DFT-HSE06 gives a neutral Cu interstitial in Ge3Sb2SeTe5 [Cm] (33-atom cell, from the pure elements) (remark: doubtful: it includes the strain energy of another functional's geometry) an E_f of 1.08 eV. MACE-MPA-0 (machine-learned potential) predicts that neutral interstitial hafnium in MgY2HfO6 [R3, no. 146] (40 atoms per supercell, pure elements as reference) (remark: doubtful) has an E_f of 4.73 eV. RS-DDH gives a neutral Cd vacancy (site 1 of 3) in PbCd3Se2Te2 [Pm] (32-atom cell) a calculated maximum gap around the Fermi energy of 1.404 eV and a calculated energy gap between occupied and unoccupied states of 1.404 eV. DFT-HSE06 gives the (100) surface of BeCdSn2As4 [I-4, no. 82] (d_slab = 11.6 Å) a mean nearest-neighbor separation of 2.417 angstrom, a z_max − z_min of the slab's atomic positions of 11.67 angstrom and a shortest interatomic distance of 2.244 angstrom. DFT-PBEsol predicts that the (110) surface of Y4ScCu5 [P4/mmm, no. 123] (d_slab = 7.2 Å) (remark: doubtful) has an average DOS within approximately ±0.2 eV of the Fermi level of 0.877 states/eV per atom. DFT-r2SCAN predicts that Hf3CoNi2Al3 [P-62m, no. 189] has a volume of 15.4 Å³ per atom. CAM-B3LYP gives Eu substituting for Ba in KBa4Bi3O [Fmmm] (1 in 16) (remark: doubtful) a calculated maximum gap around the Fermi energy of 3.758 eV. HISS+SOC predicts that the (110) surface of ordered LaAs0.5Sb0.5 [P4/mmm, no. 123] (d_slab = 9.4 Å) (remark: doubtful: this k-mesh is coarse for a metal) has an electron affinity of 3.86 eV. HSE12s predicts that the (11-20) surface of Fe2Co2Ni [R3m, no. 160] (d_slab = 7.4 Å) has a total magnetic moment per atom of 2.35 μB per atom. HISS gives a two-dimensional structure of Sn3Se3S [P21/m, no. 11] (N = 2 layers) an electron affinity of 4.52 eV. HSE12s gives a substitutional tantalum impurity at the hafnium site in a sheet of HfZr2S6 (1/4 substitution) a valence band maximum below the vacuum level of 5.43 eV. HISS gives the (100) surface of LaRh2P2 [P4/nmm, no. 129] (d_slab = 8.3 Å) (remark: doubtful: it includes the strain energy of another functional's geometry) a surface energy of 1.12 J/m². HSEsol predicts that Ca2Pd3Pt3Al4 [Cmmm, no. 65] (remark: doubtful) has an average DOS within approximately ±0.4 eV of the Fermi level of 0.200 states/eV per atom. PET-OMAD-S (machine-learned potential) predicts that the (110) surface of YSc4Pd5 [P4/mmm] (7.0 Å film) has a surface energy of 1.18 J/m². DFT-PBEsol gives a substitutional beryllium impurity at the silicon site in L12 trinickel silicide (1/8 substitution) an average DOS within approximately ±0.4 eV of the Fermi level of 0.772 states/eV per atom. DFT-PBEsol gives the (110) surface of MnPtCuAl [F-43m, no. 216] (d_slab = 8.5 Å) a mean nearest-neighbor separation of 2.549 angstrom, a z_max − z_min of the slab's atomic positions of 6.591 angstrom and a shortest interatomic distance of 2.516 angstrom.